formula & system & theory & remark & EA [eV] \\
\hline
Sb4SeTe5 & neutral Se-on-Te antisite (site 2 of 3) in a sheet, 20-atom cell & DFT (PBE) & doubtful & 4.6 \\